Calculations on germanium carbide (space group #156) (biaxial ε_∥ = -3%, (0001) plane) with r2SCAN yield a directional harmonic mean hole mass ⟨1/m_h*⟩⁻¹ of 0.455 m_e, an E_strain of 36.68 meV atom⁻¹ and an average in-plane stress (tensile positive) of -17.46 GPa.
With PBE, we obtain for ZrSiC2 (space group #186) a directional harmonic mean hole mass ⟨1/m_h*⟩⁻¹ of 0.214 m_e.
Calculations on AlB3N4 (space group Amm2) (at 1 GPa) with rVV10 (remark: doubtful) yield a directional harmonic mean hole mass ⟨1/m_h*⟩⁻¹ of 1.352 m_e.
With vdW-DF-cx, we obtain for Zn5MgO6 (space group #146) (biaxial ε_∥ = -2%, (0001) plane) a directional harmonic mean hole mass ⟨1/m_h*⟩⁻¹ of 0.605 m_e.
Calculations on cubic calcium titanium oxide (space group #221) (under 6 GPa) with PBE (remark: doubtful) yield a directional harmonic mean hole mass ⟨1/m_h*⟩⁻¹ of 1.144 m_e.
With PBE+D3(BJ), we obtain for ordered Ca0.5Ba0.5H2 (space group #187) a directional harmonic mean hole mass ⟨1/m_h*⟩⁻¹ of 0.299 m_e.
Calculations on thallium lead iodide (space group #221) (under 2 GPa) with PBEsol yield a directional harmonic mean hole mass ⟨1/m_h*⟩⁻¹ of 0.087 m_e.
With r2SCAN+D3(BJ), we obtain for double perovskite AgRb2SbCl6 (biaxial ε_∥ = +1.2%, (111) plane) a directional harmonic mean hole mass ⟨1/m_h*⟩⁻¹ of 0.392 m_e.
Calculations on Cu2PbO2 (space group #141) with PBE (remark: doubtful) yield a directional harmonic mean hole mass ⟨1/m_h*⟩⁻¹ of 1.028 m_e.
With r2SCAN, we obtain for TiZrHfSiO8 (space group #3) (biaxial ε_∥ = -2%, (100) plane) (remark: doubtful) a directional harmonic mean hole mass ⟨1/m_h*⟩⁻¹ of 2.561 m_e.
Calculations on Mg3SSeTe (space group P3m1) with PBE yield a directional harmonic mean hole mass ⟨1/m_h*⟩⁻¹ of 0.471 m_e.
With PBEsol, we obtain for ordered Sn0.5Si0.5O2 (space group #3) a directional harmonic mean hole mass ⟨1/m_h*⟩⁻¹ of 5.299 m_e.